DFT results

Within GGA-PBEsol, monoclinic Zn3MgS2Te2 (#8) is found to have an a of 7.054 angstrom, a unit cell dimension b of 4.077 angstrom, a lattice parameter c of 13.82 angstrom, a calculated density of 4.579 g cm⁻³, an average nearest-neighbour interatomic distance of 2.444 angstrom and a mean Mg–neighbor distance (4 nearest neighbors) of 2.701 angstrom.
Within r²SCAN, WCo2Pt (I-4m2) is found to have an a of 3.708 angstrom, a lattice parameter c of 7.576 angstrom, a calculated density of 15.84 g cm⁻³, an average nearest-neighbour interatomic distance of 2.622 angstrom and a minimum nearest-neighbour distance of 2.622 angstrom.
Within r2SCAN+D3(BJ), trigonal Pt2SnS2Se4 (#156) is found to have an a of 3.699 angstrom and a lattice parameter c of 16.59 angstrom.
Within GGA-PBEsol, tetragonal InFe2Ti (#123) is found to have an a of 3.004 angstrom, a lattice parameter c of 5.994 angstrom, a calculated density of 8.421 g cm⁻³, an average nearest-neighbour interatomic distance of 2.559 angstrom and a minimum nearest-neighbour distance of 2.515 angstrom.
Within r2SCAN+D3(BJ), triclinic GaIn7Se6S2 (#1) is found to have an a of 3.949 angstrom, a unit cell dimension b of 6.848 angstrom and a lattice parameter c of 17.09 angstrom.
Within r²SCAN, Sc substituting for Au in Au3Cu (Pm-3m) (1 in 24) is found to have an a of 4.019 angstrom, an average nearest-neighbor distance at the 12-coordinate dopant site of 2.835 angstrom and a change in cell volume per atom of 0.493 %.
A Cd atom occupying a Tl lattice site in a sheet of TlCaI3 (1 in every 6 substituted) was studied in HSE06, where its a equals 4.583 angstrom, its unit cell dimension b equals 12.87 angstrom, its vertical distance between the top and bottom atoms equals 4.463 angstrom, its average nearest-neighbor distance at the 5-coordinate dopant site equals 3.371 angstrom and its change in the in-plane area per atom equals -0.562 %.
Within HSE06, CsAu2P (Cmcm) is found to have an a of 4.585 angstrom, a unit cell dimension b of 14.78 angstrom, a lattice parameter c of 7.648 angstrom, a calculated density of 7.147 g cm⁻³, an average nearest-neighbour interatomic distance of 2.700 angstrom and a mean P–neighbor distance (4 nearest neighbors) of 2.361 angstrom.